Computed values

gas-phase reaction AuMe(NCMe) → AuMe + MeCN, NCMe: acetonitrile by a collision-limit estimate on PBE0-D3(BJ) (remark: not checked against measurements) => log10 of an upper bound on the high-pressure rate constant in s⁻¹ at 200 °C 4.9, log10 of an upper bound on the high-pressure rate constant in s⁻¹ at 300 °C 7.0, log10 of an upper bound on the high-pressure rate constant in s⁻¹ at 400 °C 8.5
F adatom on Mo(321) precovered with 5.4 F atoms per nm², cell cross-section 1.11 nm^2 by rev-vdW-DF2 => Bader charge on the adsorbate (net) -0.72 e, Δφ on adsorption 0.01 eV, highest harmonic wavenumber of the adsorbate 373 1/cm
bare Ir(111), ordered monolayer of the thiol C8H18S (R-SH → RS* + ½ H2, R = octyl) by optB88-vdW on rev-vdW-DF2 geometries (remark: this kind of calculation missed its lab check) => packing density with the lowest energy per molecule among 3.93, 4.49 and 5.24 3.93 molecules/nm²
fluorinated wurtzite ZnO(10-10), with 11.9 F per nm², reaction Zn* + F* + CH3OH(g) → Zn(OCH3)* + HF(g) at a top Zn atom (originally bonded to 4 F and 1 O), 1.34 nm² cell by rev-vdW-DF2//r2SCAN+rVV10 (remark: not checked against measurements; the surface is metastable, as it has a lower form) => reaction energy of the ligand uptake step -0.09 eV
the gas-phase reaction Ir(Me-amd)(CO)2 → Ir(CO)2 + Me-amd, Me-amd: N,N'-dimethylacetamidinato by a collision-limit estimate on r2SCAN-D4//PBE0-D3(BJ) (remark: not checked against measurements; spin-orbit coupling is treated only roughly) => log10 of an upper bound on the high-pressure rate constant in s⁻¹ at 200 °C -26.1, log10 of an upper bound on the high-pressure rate constant in s⁻¹ at 300 °C -18.2, log10 of an upper bound on the high-pressure rate constant in s⁻¹ at 400 °C -12.6
Al2Y (space group Fd-3m), antisite disorder, long-range order parameter 0.01, where 1 is ordered and 0 random by GGA-PBEsol (remark: the lattice partly rebuilt itself on relaxing; a cell changed shape, which a film might not allow) => minimum interatomic distance r_min for Y-Y pairs 2.99 Å, minimum Y–Al nearest-neighbor distance 2.82 Å, minimum interatomic distance r_min for Al-Al pairs 2.47 Å
the reaction Si2H6* + Cl* → SiH3SiH2* + HCl* on Si-terminated NbSi2(10-12) by r2SCAN+rVV10//rev-vdW-DF2 (remark: the same calculation in rev-vdW-DF2 missed its lab check) => transition-state energy relative to the separately adsorbed reactants 1.38 eV
surface-hydroxylated anatase TiO2(001) (4.7 OH_t/nm²), N atom (bonded to 2 C and Si, and to Ti of the surface) of intact adsorbed SiMe3(NMe2), adsorbed at a surface density of 0.78 × 10¹⁴ per cm² by r2SCAN+rVV10 (remark: the real surface's full reconstruction is left out; at best metastable, as a reacted form is lower) => shortest N–C bond 1.48 Å, largest bond length d(N–C) 1.49 Å, nitrogen–silicon bond length 1.82 Å, adsorbate–surface N–Ti bond length 2.44 Å, vertical distance above the highest heavy atom of the adsorbate-free surface 0.9 Å
gallium nitride (GaN), (F_i + Ge_Ga) complex, lowest-energy structure taken separately for each charge by r²SCAN (remark: not checked against measurements) => lowest eigenvalue of the elastic dipole tensor in charge state 0 (positive for lattice expansion) 8.2 eV, intermediate eigenvalue of the elastic dipole tensor in charge state 0 (positive for lattice expansion) 8.3 eV, largest eigenvalue of the defect force-dipole tensor at charge 0 (positive when the defect expands the lattice) 8.8 eV
Sb on Ni's site in amorphous Zr61Ni39, mean over sites by PBEsol on r2SCAN geometries (remark: not checked against measurements; a learned potential made the glass; only 2 sites gave a value) => substitutional formation energy referenced to bulk Sb and bulk Ni -0.43 eV
baddeleyite-type hafnium oxide, C_i, total spin moment of 1 μB in the +3 charge state and 0 μB in the +2 charge state, with a metastable structure in the +2 charge state by HISS (remark: one charge is never the lowest (negative U); the host also self-traps holes; such barriers missed their lab check, and real ones can be far lower) => height of the crossing point above the initial-state minimum in the configuration coordinate diagram, hole capture at q = +2 0.14 eV, Marcus-theory energy barrier to hole capture, initial charge +2 0.12 eV
β-Si3N4(0001) with 6.0 NH2 and 6.0 NH per nm², C atom (in C9H24HfN3; bonded to 3 H and N; C-N 1.46 Å; one of 2 alike) of the adsorbed product of the step N-H* + Hf(NEtMe)4 → N-Hf(NEtMe)3* + HNEtMe, coverage 0.67 per nm² by PBEsol ΔSCF on r2SCAN+rVV10 geometries (remark: not checked against measurements; the product may have lower forms) => C 1s binding energy shift vs. C bound to 3 H and N in gaseous TEMAH -1.57 eV
hybrid organosilica glass (SiCOH) with CH2 substituted for one in four bridging oxygens (simulation cell Si32C16O48H32), reaction Si-C + HCl → Si-Cl + H-C of one molecule with one Si-C bond, scission of a representative 1.84 Å bond, with 3 O and 1 C around the attacked silicon and 2 H and 2 Si around the leaving carbon, whose other bonds lie 105°, 106° and 132° from it by r2SCAN+rVV10 (remark: barely checked against measurements; the glass is a bond-switching model; probably about 0.2 eV too low, to judge by coupled cluster on molecules) => barrier height ΔE‡ relative to the infinitely separated molecule and glass 1.65 eV, E_act with respect to the molecule's most favorable state next to the bond 2.02 eV
bare Ru(0001) slab, C atom (in C6H5CoO; bonded to H, 2 C and Co; one of 5 alike) of reacted CoCp(CO)2 (split into C6H5CoO (on Ru) and CO (on Ru)), adsorbed at a surface density of 0.99 × 10¹⁴ per cm² by PBEsol ΔSCF on r2SCAN+rVV10 geometries (remark: not checked against measurements; other products may be lower) => core-level C 1s binding-energy shift (relative to C bonded to H, 2 C and Co in gaseous CoCp(CO)2, after adding the adsorbate-free surface's work function) -1.69 eV
adsorbed O2 on Ni/Si-terminated NiSi(111) by rev-vdW-DF2 => ΔE_ZPE upon adsorption 0.04 eV, Bader charge on the adsorbate (net) -1.61 e, work function change upon adsorption at one adsorbate per 1.16 nm² 0.35 eV, highest harmonic wavenumber of the adsorbate 593 1/cm
reaction Cu(acac)2(g) + 4 Al(C2H5)3(g) → CuAl2(s) + 2 Al(C2H5)2(acac)(g) + 8 C2H4(g) + 4 H2(g), acac: acetylacetonate by r2SCAN+rVV10//rev-vdW-DF2 (remark: this method missed its lab check, putting depositions too far uphill) => ZPE-uncorrected reaction energy (electronic energies only) 2.14 eV, reaction Gibbs energy at 200 °C with all gaseous species at partial pressures of 1 bar -4.19 eV, reaction Gibbs energy at 300 °C with all gaseous species at partial pressures of 1 bar -5.29 eV, reaction Gibbs energy at 400 °C with all gaseous species at partial pressures of 1 bar -6.38 eV
exchange equilibrium [SiO2(OH)2]^2- + C6H6O2 <=> [SiO(C6H4O2)(OH)2]^2- + H2O in aqueous medium, ligand, in any protonation state: catecholate by ωB97M-V/SMD//B3LYP-D4 with 12 explicit outer waters plus a DLPNO-CCSD(T) correction found without them (remark: not checked against measurements, and ωB97M-V/SMD's mean absolute error on binding constants is 1.8 log units) => common logarithm of the reaction equilibrium constant at 25 °C 1.6
HfSiO4 (space group I41/amd), Al on Si's site, charge +1, spin 1, about C2 symmetry, nucleus: O with 1 Al at 1.79 Å and 2 Hf at 2.19 to 2.36 Å, with the most spin, mean of 2 alike by HSE (remark: a lower, rearranged state exists) => a_iso(¹⁷O) -23.7 MHz, ¹⁷O dipolar hyperfine coupling T (A∥ = a_iso + 2T) -61.8 MHz, CQ(¹⁷O) -14.2 MHz, EFG asymmetry parameter η 0.19, local spin population from Voronoi analysis 0.839 electrons, PAW-sphere s spin population of the atom 0.012 electrons
bare Ti(0001), reaction MoO2Cl2 → MoO2Cl* + Cl* (dissociative adsorption), 1.19 nm² cell by rev-vdW-DF2//r2SCAN+rVV10 (remark: not checked against measurements; its electronic state is in doubt; other bonds change too; r2SCAN+rVV10's magnetism here may be an artefact) => reaction energy relative to the separated reactants -9.48 eV
TiSi (space group Pnma), N migration by the interstitial mechanism, in the fastest direction, along [010], under 1 bar each of NH3 and H2, as if the solution stayed dilute and no compound formed by r2SCAN+rVV10 + harmonic transition-state theory on rescaled r2SCAN geometries and vibrations (remark: not checked against measurements) => log₁₀ of the permeability Φ (atoms m⁻¹ s⁻¹) at 100 °C -4.7, log₁₀ of the permeability Φ (atoms m⁻¹ s⁻¹) at 400 °C 7.9, log₁₀ of the permeability Φ (atoms m⁻¹ s⁻¹) at 800 °C 14.0
(2×1)-reconstructed Ge(100) carrying one Cl on every dimer atom, etch step (*Ge)2GeCl2 + H(g) → (*Ge)GeHCl2 + *Ge• (H• breaking the Ge-Ge back bond; once the site has reacted with 1 Cl2), 1.28 nm^2 surface supercell by r2SCAN+rVV10 (remark: this method missed its lab check on barriers; includes the strain of a crowded layer; no saddle was found; semilocal DFT tends to lower or remove radicals' barriers) => activation energy referenced to the starting configuration of the path 0.00 eV
the gas-phase reaction TaCl2(OH)3 → TaCl(OH)3 + Cl by r2SCAN-D4//PBE0-D3(BJ) => bond dissociation enthalpy at 298 K 425.1 kJ/mol
calcium fluoride (CaF2) (space group Fm-3m), Cr_Ca by HSE (remark: this charge state isn't settled) => distance between Cr and its nearest neighbor F in the +3 charge state 1.83 Å, magnitude of the Cr displacement from its lattice site for defect charge +3 0.21 Å, distance between Cr and its nearest neighbor F in the +2 charge state 1.84 Å, magnitude of the Cr displacement from its lattice site for defect charge +2 0.26 Å, distance between Cr and its nearest neighbor F in the +1 charge state 1.96 Å, magnitude of the Cr displacement from its lattice site for defect charge +1 0.00 Å
exchange reaction SiF4(g) + Si2H6(g) → SiHF3(g) + SiH3SiH2F(g) by PW6B95-D3(BJ)//ωB97X-D3(BJ) (remark: not checked against measurements) => ΔH‡(298 K) relative to separated reactants on the singlet surface 159.6 kJ/mol